Simulation summary

Crystal; System; Method; Computed electronic band gap [eV]
YRhZn; (10-10) film, about 12 Å thick (on the ordered crystal's own axes); HISS+SOC; 0.00